DFT results

NaSc(CN2)2 [P2/m]; r²SCAN+rVV10; static relative permittivity 12
ZrBr$_{2}$ [C2/m, No. 12]; r²SCAN+rVV10; static relative permittivity 12
VKBr$_{6}$ [C2/c, No. 15]; r²SCAN+rVV10; static relative permittivity 43
BeCu$_{2}$Cl$_{4}$ [I$\bar{4}$2m, No. 121]; r2SCAN; static relative permittivity 6